Simulation summary

MACE-MPA-0 (machine-learned potential) predicts that the (100) facet of MnTa2W in Pmma, #51 (8.9 Å thick layer) has a surface energy of 2.75 J/m2.
PET-OMAD-S (machine-learned potential) gives the (11-20) facet of Al3In2P5 in R3m, #160 (6.0 Å thick layer) a surface energy of 0.88 J/m2.
LAK predicts that the (100) surface of LiCaAs in P4/nmm (10.5 Å film) (remark: doubtful: it includes the strain energy of another functional's geometry) has a surface energy of 0.89 J/m2.
SOGGA predicts that the (110) facet of CN3Nb2Ti2 in P4/mmm, #123 (4.3 Å thick layer) (remark: doubtful: it includes the strain energy of another functional's geometry) has a surface energy of 1.68 J/m2.
DFT (r2SCAN) predicts that the (11-20) facet of Al2NiPd3Zr2 in P3m1, #156 (10.5 Å thick layer) has a surface energy of 1.88 J/m2.
DFT (r2SCAN) predicts that the (110) facet of AgLaYZn in F-43m, #216 (15.5 Å thick layer) has a surface energy of 0.93 J/m2.
PET-OMat-S (machine-learned potential) predicts that the (101) facet of FeGa2Ir3 in P4/mmm, #123 (8.5 Å thick layer) has a surface energy of 2.10 J/m2.
hybrid DFT (HSE06) gives the (110) facet of AlCu8 in I4/mmm, #139 (10.8 Å thick layer) (remark: doubtful: it includes the strain energy of another functional's geometry) a surface energy of 1.47 J/m2.